With ωB97M-V//ωB97X-D3(BJ), we obtain for gaseous TaI5 (name: tantalum pentaiodide) (remark: not checked against measurements; includes a large, rough spin-orbit shift) an ionisation energy (vertical) of 8.75 eV. With CCSD(T)//ωB97X-D3(BJ), we obtain for gaseous NH3 (name: ammonia) an ionisation energy (vertical) of 10.89 eV and an AIE of 10.14 eV. Calculations on gaseous ReO3(OMe) (name: methoxotrioxorhenium) with B2GP-PLYP-D3(BJ)//ωB97X-D3(BJ) (remark: not checked against measurements; spin-contaminated) yield an ionisation energy (vertical) of 12.09 eV. Calculations on gaseous SnHCl3 (name: trichlorohydridotin) with r2SCAN-D4//ωB97X-D3(BJ) (remark: not checked against measurements) yield an ionisation energy (vertical) of 11.07 eV, an AIE of 10.72 eV, a VEA of 0.53 eV, an adiabatic electron affinity (EA_a) of 2.01 eV and an anion vertical electron detachment energy (VEDE) of 3.22 eV. Calculations on gaseous Fe(CO)3(N2) (name: tricarbonyl(dinitrogen)iron) with PBE0-D3(BJ)//ωB97X-D3(BJ) (remark: not checked against measurements) yield an ionisation energy (vertical) of 7.78 eV, a VEA of 1.30 eV, an adiabatic electron affinity (EA_a) of 1.83 eV and an anion vertical electron detachment energy (VEDE) of 2.23 eV. With r2SCAN-D4//ωB97X-D3(BJ), we obtain for gaseous HfCl2(OMe)2 (name: dichlorodimethoxohafnium) (remark: not checked against measurements) an ionisation energy (vertical) of 9.79 eV, an AIE of 9.76 eV, an adiabatic electron affinity (EA_a) of 0.19 eV and an anion vertical electron detachment energy (VEDE) of 1.97 eV. Calculations on gaseous VBr4 (name: vanadium tetrabromide) with PBE0-D3(BJ)//ωB97X-D3(BJ) (remark: not checked against measurements; the double hybrid and the other functionals disagree) yield an ionisation energy (vertical) of 8.88 eV and an AIE of 8.78 eV. Calculations on gaseous ZrCpH (name: (cyclopentadienyl)hydridozirconium) with CCSD(T)//ωB97X-D3(BJ) (remark: not checked against measurements) yield an ionisation energy (vertical) of 6.24 eV, an AIE of 6.04 eV and a VEA of 0.45 eV.